Relaxed structures from a DFT study of Zn substituting for Ti at the (131) twin boundary in C54 TiSi2

They can include metastable forms and reference structures, such as a clean host or a free molecule. Learned potentials proposed many of the starting structures, and made any amorphous part.

A slab (Si96Ti47Zn), relaxed in r2SCAN with the first 24 atoms held:
144
Lattice="6.2638 7.4844 0 -3.5063 7.4844 0 0 0 38.73" pbc="T T F"
Si 1.315 4.378 17.936
Si 2.694 11.862 17.936
Ti 0.093 6.913 18.009
Ti 4.978 6.913 18.009
Si -1.007 9.375 18.069
Si 3.877 9.375 18.069
Si -2.359 6.437 18.291
Si 2.526 6.437 18.291
Si 0.026 1.689 18.4
Si 1.405 9.173 18.4
Ti -1.11 4.064 18.481
Ti 0.269 11.548 18.481
Ti 1.395 2.971 20.236
Si 0.334 5.364 20.227
Ti 2.774 10.455 20.236
Si 1.713 12.848 20.227
Si -0.907 8.068 20.274
Si 3.978 8.069 20.274
Si 0.205 0.783 20.758
Ti -2.143 5.876 20.789
Ti 2.742 5.876 20.789
Si 1.584 8.267 20.758
Si -1.062 3.403 20.951
Si 0.317 10.887 20.951
Si 1.093 1.936 6.495
Ti -0.034 4.476 6.539
Si -1.267 6.989 6.534
Si 3.618 6.989 6.533
Si 2.471 9.42 6.495
Ti 1.345 11.96 6.539
Si 1.173 6.692 7.026
Si 2.551 14.176 7.026
Si 2.394 4.011 7.105
Ti 0.053 9.142 7.096
Ti 4.938 9.142 7.096
Si 3.773 11.496 7.105
Si -1.223 5.549 8.695
Si 3.662 5.549 8.695
Si -0.027 2.968 8.813
Ti -2.409 7.976 8.791
Ti 2.476 7.976 8.79
Si 1.352 10.452 8.813
Ti 1.215 5.13 9.306
Si -1.108 10.135 9.293
Si 3.777 10.135 9.293
Ti 2.594 12.615 9.306
Si 0.037 7.598 9.369
Si 4.922 7.598 9.37
Si -0.063 1.495 11.052
Ti -1.227 3.973 11.074
Si -2.404 6.454 11.096
Si 2.481 6.454 11.095
Si 1.316 8.979 11.052
Ti 0.152 11.458 11.074
Si 0.042 6.115 11.611
Si 4.927 6.115 11.611
Ti -1.122 8.592 11.649
Ti 3.763 8.592 11.649
Si 1.215 3.589 11.653
Si 2.594 11.073 11.653
Si 2.49 4.988 13.308
Si 3.868 12.472 13.308
Ti 1.314 7.462 13.361
Ti 6.199 7.462 13.361
Si 0.15 9.936 13.394
Si 5.035 9.936 13.394
Si 1.216 2.11 13.899
Ti 0.05 4.591 13.93
Si 2.595 9.594 13.899
Ti 1.429 12.076 13.93
Si -1.127 7.067 13.966
Si 3.757 7.067 13.966
Ti 2.49 3.461 15.626
Si 0.143 8.467 15.631
Si 5.027 8.467 15.631
Ti 3.869 10.946 15.626
Si 1.339 5.949 15.657
Si 2.718 13.433 15.658
Si 0.044 3.076 16.224
Si -1.095 5.59 16.16
Si 3.79 5.59 16.16
Si 1.423 10.56 16.224
Ti -2.293 8.087 16.256
Ti 2.592 8.087 16.256
Ti 0.248 6.984 22.457
Ti 5.132 6.984 22.455
Si -0.929 9.443 22.498
Si 3.954 9.444 22.5
Si 1.446 4.513 22.566
Si 2.824 11.998 22.566
Ti 0.142 2.383 23.058
Si -1.003 4.839 23.056
Si 3.883 4.843 23.064
Si -2.202 7.375 23.12
Si 2.684 7.376 23.124
Ti 1.52 9.869 23.061
Ti 2.597 3.525 24.829
Si 1.424 5.993 24.787
Si 0.269 8.526 24.838
Si 5.149 8.533 24.843
Ti 3.973 11.013 24.825
Si 2.797 13.481 24.79
Si -2.182 8.861 25.333
Si 2.705 8.871 25.342
Si 0.153 3.907 25.404
Ti -1.022 6.39 25.37
Ti 3.862 6.399 25.387
Si 1.536 11.398 25.416
Si -1.118 2.517 27.067
Si -2.294 5.047 27.125
Si 2.596 5.044 27.13
Ti -3.461 7.519 27.085
Ti 1.436 7.52 27.074
Si 0.272 9.998 27.066
Ti 1.329 2.898 27.647
Si 0.147 5.389 27.618
Si -1.014 7.902 27.661
Si 3.872 7.919 27.7
Ti 2.709 10.396 27.676
Si 1.527 12.877 27.662
Ti -1.108 4.078 29.431
Si -2.295 6.543 29.365
Si 2.601 6.55 29.392
Si 1.451 9.079 29.449
Ti 0.277 11.535 29.431
Si 0.056 1.609 29.466
Si -0.984 9.291 29.778
Si 1.31 4.511 29.881
Ti 0.153 6.918 29.939
Si 3.901 9.403 29.94
Ti 5.03 6.92 29.98
Si 2.715 11.997 30.078
Si 0.011 2.958 31.602
Si 1.483 10.39 31.61
Ti -2.291 8.089 31.671
Ti 2.586 8.087 31.653
Si -1.136 5.611 31.75
Si 3.698 5.683 31.789
Zn 2.482 3.336 31.87
Ti 3.882 10.925 32.248
Si 1.182 6.099 32.314
Si 0.131 8.334 32.319
Si 5.004 8.385 32.286
Si 2.634 13.387 32.258

A slab (Si96Ti47Zn), relaxed in r2SCAN with the first 24 atoms held:
144
Lattice="6.2638 7.4844 0 -3.5063 7.4844 0 0 0 38.73" pbc="T T F"
Si 1.315 4.378 17.936
Si 2.694 11.862 17.936
Ti 0.093 6.913 18.009
Ti 4.978 6.913 18.009
Si -1.007 9.375 18.069
Si 3.877 9.375 18.069
Si -2.359 6.437 18.291
Si 2.526 6.437 18.291
Si 0.026 1.689 18.4
Si 1.405 9.173 18.4
Ti -1.11 4.064 18.481
Ti 0.269 11.548 18.481
Ti 1.395 2.971 20.236
Si 0.334 5.364 20.227
Ti 2.774 10.455 20.236
Si 1.713 12.848 20.227
Si -0.907 8.068 20.274
Si 3.978 8.069 20.274
Si 0.205 0.783 20.758
Ti -2.143 5.876 20.789
Ti 2.742 5.876 20.789
Si 1.584 8.267 20.758
Si -1.062 3.403 20.951
Si 0.317 10.887 20.951
Si 1.093 1.935 6.495
Ti -0.034 4.475 6.539
Si -1.267 6.989 6.534
Si 3.618 6.989 6.534
Si 2.471 9.42 6.495
Ti 1.345 11.96 6.539
Si 1.173 6.691 7.026
Si 2.551 14.175 7.026
Si 2.394 4.011 7.105
Ti 0.053 9.141 7.096
Ti 4.938 9.141 7.096
Si 3.773 11.495 7.105
Si -1.223 5.548 8.695
Si 3.662 5.548 8.695
Si -0.027 2.968 8.813
Ti -2.409 7.976 8.791
Ti 2.476 7.976 8.791
Si 1.352 10.452 8.813
Ti 1.215 5.13 9.306
Si -1.108 10.134 9.293
Si 3.777 10.134 9.293
Ti 2.594 12.614 9.306
Si 0.037 7.597 9.37
Si 4.922 7.598 9.37
Si -0.063 1.495 11.052
Ti -1.227 3.973 11.074
Si -2.404 6.454 11.096
Si 2.481 6.454 11.096
Si 1.316 8.979 11.052
Ti 0.152 11.457 11.074
Si 0.042 6.115 11.611
Si 4.927 6.115 11.611
Ti -1.122 8.591 11.649
Ti 3.763 8.591 11.649
Si 1.215 3.588 11.654
Si 2.594 11.073 11.653
Si 2.49 4.987 13.308
Si 3.868 12.472 13.308
Ti 1.314 7.462 13.361
Ti 6.199 7.462 13.361
Si 0.15 9.935 13.394
Si 5.035 9.935 13.394
Si 1.216 2.11 13.899
Ti 0.051 4.591 13.931
Si 2.595 9.594 13.899
Ti 1.429 12.076 13.931
Si -1.127 7.067 13.966
Si 3.757 7.067 13.966
Ti 2.49 3.461 15.626
Si 0.143 8.467 15.631
Si 5.027 8.467 15.631
Ti 3.869 10.945 15.626
Si 1.339 5.949 15.657
Si 2.718 13.433 15.657
Si 0.044 3.076 16.224
Si -1.095 5.59 16.16
Si 3.79 5.591 16.16
Si 1.423 10.56 16.224
Ti -2.293 8.087 16.256
Ti 2.592 8.087 16.256
Ti 0.246 6.984 22.456
Ti 5.13 6.983 22.453
Si -0.931 9.443 22.498
Si 3.952 9.44 22.493
Si 1.444 4.513 22.565
Si 2.823 11.992 22.559
Ti 0.14 2.384 23.062
Si -1.004 4.841 23.06
Si 3.882 4.84 23.062
Si -2.202 7.376 23.12
Si 2.683 7.376 23.124
Ti 1.519 9.868 23.063
Ti 2.592 3.526 24.827
Si 1.42 5.999 24.793
Si 0.264 8.532 24.847
Si 5.151 8.524 24.833
Ti 3.972 11.007 24.822
Si 2.799 13.479 24.786
Si -2.184 8.866 25.337
Si 2.704 8.86 25.333
Si 0.154 3.912 25.411
Ti -1.021 6.392 25.375
Ti 3.863 6.392 25.376
Si 1.532 11.394 25.405
Si -1.117 2.513 27.059
Si -2.294 5.038 27.113
Si 2.593 5.056 27.131
Ti -3.456 7.513 27.072
Ti 1.423 7.532 27.087
Si 0.266 10.009 27.068
Si 0.146 5.392 27.64
Si 1.523 12.87 27.643
Ti 1.331 2.909 27.674
Si -1.021 7.938 27.704
Si 3.866 7.909 27.684
Ti 2.71 10.386 27.65
Si -2.301 6.456 29.238
Si -0.009 1.589 29.331
Ti -1.128 4.045 29.431
Si 2.567 6.547 29.369
Si 1.434 9.094 29.432
Ti 0.256 11.562 29.424
Si -0.972 9.398 29.897
Si 1.323 4.505 30.047
Ti 0.123 6.929 29.971
Ti 5.018 6.903 29.982
Si 3.879 9.381 29.951
Si 2.697 12.022 30.108
Zn -2.355 7.915 31.49
Si 0.025 2.963 31.612
Ti 2.524 8.075 31.634
Si 1.411 10.454 31.603
Si -1.062 5.463 31.726
Si 3.619 5.609 31.706
Ti 2.453 3.386 32.232
Si 0.02 8.5 32.211
Ti 3.887 10.894 32.216
Si 1.265 5.969 32.331
Si 4.96 8.301 32.346
Si 2.503 13.333 32.365
